crystal & space group & case & method & net spin magnetic moment per cell [μB] & largest atomic spin magnetic moment [μB] \\
\hline
MoPO5 & P4/n & N substituting for O (1-fold site), 10% N & DFT-LDA & 1 & 0.614 \\